Experiment gives MnAs (P63/mmc) a saturation moment per atom of 1.7 μB (NiAs type). According to DFT (PBEsol), hexagonal MnAs in No. 194 has a magnetization M of 1.26 Bohr magnetons per atom.